Computed values

ωB97X-D3(BJ) run on vapor-phase conversion of RuF₅ and GeH₄ into RuHF₄ and GeH₃F by exchange of ligands finished: Ru-H bond length in the first product (bond formed by the reaction) = 1.55 Å, Mayer bond order of the new Ru-H bond in the first product = 0.93, net atomic charge of Ru in the first product by Hirshfeld partitioning = 0.88 e, r(Ge–F) for the bond formed in the second product = 1.75 Å, Mayer bond order of the new Ge-F bond in the second product = 0.92, Hirshfeld charge of the germanium atom in the second product = 0.41 e